Compound & Symmetry & System & Functional & Near-Fermi-level density of states (DOS, window half-width ≈ 0.4 eV) [states/eV per atom] \\
\hline
monoclinic Ti$_6$TaVC$_4$ & Cm, No. 8 & hafnium-for-titanium substitution ($\mathrm{Hf_{Ti}}$) (site 4 of 4), 1 in every 12 substituted & r2SCAN meta-GGA & 0.596 \\